Computed values

| Crystal | Space group | System | Theory | Longest Zn bond length in the first coordination shell [Å] | Average strain perpendicular to the loading direction [%] |
|---|---|---|---|---|---|
| Cd₅ZnSSe₅ | Pm | +1.2% uniaxial strain along [010] | PBE | 2.532 | -0.399 |